{"compound": "InGaZnO4 with an amorphous structure", "system": "O atom (bonded to 2 In and 1 Ga; 2.49 Å from the defect) at interstitial H (charge -1; as H on metal; nearest metals Ga at 1.6 Å, In at 2.1 Å, In at 2.7 Å, Zn at 3.3 Å and In at 3.4 Å)", "method": "LAK on r2SCAN geometries", "remark": "such values missed their lab check; a learned potential made the glass; usually not the lowest form at this charge", "¹⁷O C_Q [MHz]": 4.43}